DFT results

According to r²SCAN, the (011) surface of La23TcO25(O2)11F (Pm) (remark: may be polar) has a surface energy of 0.68 J/m².

At the LDA against the same mixture relaxed again level, Ba10Au3I17 (P21/m) (compare: mixture) shows an energy in LDA above the mixture of its competing phases of 40 meV per atom.